Computed values

formula & system & method & remark & result \\
\hline
the reaction CCF3* → CCF2* + F* on Ir(100) & - & rev-vdW-DF2 & not checked against measurements & reaction energy (each species adsorbed separately) 0.27 eV \\
CH₃CH(CH₃)NC(CH₃)NC(CH₃)CH₃(ads) → CH₃CH(CH₃)NC(CH₃)N(ads) + CH₃CCH₃(ads) on Al/Cu-terminated θ CuAl₂(101) & - & optB88-vdW//rev-vdW-DF2 & not checked against measurements & reaction energy (each species adsorbed separately) -0.12 eV \\
H-containing amorphous SiBCN (8 at.% H, simulated as Si₂₈B₂₄N₅₄C₈H₁₀) & reaction B-C + CH3OH → B-OCH3 + H-C of one molecule with one B-C bond, at one 1.64 Å bond picked for a low transition state, with the attacked B bonded to 1 N and 2 C, and the leaving C to 2 B and 2 Si at angles of 91°, 117° and 121° to the bond & r2SCAN+rVV10 & this method missed its lab check on reaction energies; the glass is a bond-switching model; this glass's gap and easiest reactions may be those of defects; the molecule splits at another bond first & reaction energy (from the free gas and the empty glass, negative if favourable) -2.08 eV \\
glassy In₂O₃ & reaction In-O + H2 → In-H + H-O of one molecule with one In-O bond, at one 2.05 Å bond picked for a low product, with the attacked In bonded to 5 O, and the leaving O to 3 In at angles of 100° and 141° to the bond & PBE0-D3(BJ) on r2SCAN+rVV10 geometries & the same calculation in r2SCAN+rVV10 missed its lab check on reaction energies; a learned potential made the glass; other bonds change too; the search is unsure in glasses with a metal; reducing the cations instead may be far more favourable; the attacked bond doesn't fully break & reaction energy (from the free gas and the empty glass, negative if favourable) -0.59 eV \\
the reaction CH2CHCH2* → CH2CHCH* + H* on Ni-terminated δ-Ni2Si(100) (axes b < a < c) precovered with 11.5 Si per nm² & 1.05 nm² cell & RPBE//rev-vdW-DF2 & not checked against measurements; the surface itself rearranges; the layer rearranges into a higher form than its reference, and a lower one may exist & reaction energy (each species adsorbed separately) 0.29 eV \\
the reaction cyclo[C(CH3)(O)CHCCCH]* → CH3C(O)CHCCCH* on Rh(100) & - & rev-vdW-DF2 & not checked against measurements & reaction energy (each species adsorbed separately) -0.67 eV \\
the reaction CH3OH* → CH3* + OH* on Mo(110) precovered with 8.9 Cl per nm² & 1.12 nm² cell & r2SCAN+rVV10//rev-vdW-DF2 & not checked against measurements; the layer rearranges into a higher form than its reference, and a lower one may exist & reaction energy (each species adsorbed separately) -0.61 eV \\
hydroxylated wurtzite ZnO(0001) with 5.6 bridging OH/nm² & reaction O-H* + Zn(acac)2 → O-Zn(acac)* + Hacac (first ligand exchange), 1.08 nm² cell & ωB97M-V//r2SCAN+rVV10 & not checked against measurements; the polar slab has an unscreened field & reaction energy (from the separated reactants to the separated products) -0.10 eV; reaction energy (from the separated reactants to the adsorbed products, before desorption) -0.95 eV; desorption energy of the gaseous product 0.85 eV \\